First-principles data

At the DFT (r2SCAN) level, InAl2NAs2 (Cm) shows a lattice parameter a of 12.69 Å, a unit-cell parameter b of 3.744 Å, a lattice constant c of 5.322 Å, a density of 4.761 g cm⁻³, a mean nearest-neighbour distance of 2.155 Å and a lattice angle β of the conventional cell of 113.4 deg.

At the r2SCAN+rVV10 level, V$_{S}^{×}$ (site 2 of 3) in TaPt$_2$S$_3$Se$_3$ (P3m1) (36-atom cell, from the pure elements) shows an energy of formation of 2.13 eV.

At the HISS level, Pb$_2$TeS (Pmmm) shows a theoretical band-gap energy of 0.72 eV.

At the hybrid DFT (HSE06) level, the (010) surface of CuIn$_2$Se$_3$Cl (Cm) (6.1 Å film) shows a CBM depth below vacuum of 4.27 eV.

According to DFT (LDA), CsRb$_2$ScF$_6$ (Fm$\bar{3}$m) (remark: doubtful: the cell and its end members may not have kept one structure) has a mixing enthalpy with respect to Fm$\bar{3}$m Cs$_3$ScF$_6$ and Fm$\bar{3}$m Rb$_3$ScF$_6$ of 60.09 meV/atom.

According to hybrid DFT (HSE06), K$_2$NaTlI$_4$ (P2/m) has a lattice parameter a of 8.543 Å, a unit-cell parameter b of 4.936 Å and a lattice constant c of 8.601 Å.

At the vdW-DF-cx level, Te$_{Bi}$ in InBi (P6$_3$mc) (1 in 18) (remark: doubtful: it includes the strain energy of another functional's geometry) shows a substitution energy E$_{sub}$ of -0.30 eV.

At the HLE17 level, GaAlBAs$_3$ (Cm) shows a conduction-band effective mass of 0.28 m₀.

At the DFT-PBEsol level, the (010) surface of Ge6SiC (Cm) (9.4 Å film) shows an electronic density of states near the Fermi level (within about 0.2 eV) of 0.236 states/eV per atom.

At the DFT (r2SCAN) level, Sb$_{Pb}$ in Mg$_2$PbMnO$_6$ (R3) (1 in 4) shows a cell spin magnetic moment of 13 μ_B and a maximum local spin moment of 2.918 μ_B.

According to DFT (r2SCAN), In substituting for Au in Ba2MgAu6Si (R-3m) (1 in 18) has a substitution energy E$_{sub}$ of 0.59 eV.

At the hybrid DFT (HSE06) level, the (010) surface of NaSnF2Br (P21/m) (6.1 Å film) (remark: doubtful: it includes the strain energy of another functional's geometry) shows a surface energy of 0.17 J m-2.

According to DFT (LDA), Ir substituting for Co in ScCo (Pm-3m) (1 in 16) (remark: doubtful) has a cell spin magnetic moment of 0.107 μ_B and a maximum local spin moment of 0.015 μ_B.

At the DFT (r2SCAN) level, Sc5Ru4Ga (P4/mmm) shows a lattice parameter a of 3.235 Å and a lattice constant c of 16.06 Å.

At the rVV10 level, the (100) surface of LaSc2Rh9 (C2/m) (12.6 Å film) shows a theoretical band-gap energy of 0.00 eV.

At the hybrid DFT (HSE06) level, Ba2LaRuS2O4 (I4/mmm) (remark: not the ground state) shows a theoretical band-gap energy of 1.68 eV.